Computed values

hybrid DFT (HSE06) gives BaSiCl6 (space group Fm-3m) (remark: doubtful) a hole mass (harmonic mean over directions) of 2.948 m_e.
AM05 predicts that B2CSe (space group I-42d) (in the B2CS lattice) has a mean electron mass of 0.30 m_e.